Calculated properties

a single Cl-for-Ta substitution in the uppermost atomic plane of Ta(110) (Cl relaxes off the site) was studied in r2SCAN+rVV10 on rescaled rev-vdW-DF2 geometries (remark: the same calculation in rev-vdW-DF2 missed its lab check on pure metals), where its substitution energy of Cl for Ta (Cl referenced to gas-phase HCl minus ½ H2, Ta to solid Ta) equals -1.32 eV and its E_seg (vs. equivalent site 4.6 Å deep, negative when this site is preferred) equals -3.73 eV.

Within rev-vdW-DF2, N_Si in C54-TiSi2(131) (Si/Ti termination, site depth 4.6 Å) (axes a < b < c, N relaxes off the site) (remark: this method missed its lab check on pure metals) is found to have a substitution energy of N for Si (N referenced to gas-phase NH3 minus 3/2 H2, Si to solid Si) of 2.54 eV.